{"formula": "YScV2Ge2", "sg": "P4/nmm, No. 129", "xc": "r2SCAN", "computed E_g [eV]": 0.00}
{"formula": "KNaBaMgI6", "sg": "Cc, No. 9", "xc": "HSE06", "computed E_g [eV]": 4.44}
{"formula": "Si2S5", "sg": "P2/c", "xc": "r2SCAN+rVV10", "computed E_g [eV]": 1.79}
{"formula": "ordered GeTe0.5S0.5", "sg": "Pmc21, No. 26", "xc": "r2SCAN+rVV10", "computed E_g [eV]": 0.83}
{"formula": "Y4Zr4O5N4I6", "sg": "Immm", "xc": "HSE06", "computed E_g [eV]": 2.29}
{"formula": "CsPbH3", "sg": "Pm-3m, No. 221", "xc": "r2SCAN+rVV10", "remark": "without spin-orbit coupling", "computed E_g [eV]": 0.00}
{"formula": "Hg3IrO6", "sg": "R-3c, No. 167", "xc": "HSE06", "computed E_g [eV]": 1.47}
{"formula": "CaIr3", "sg": "Cmcm, No. 63", "xc": "r2SCAN", "computed E_g [eV]": 0.00}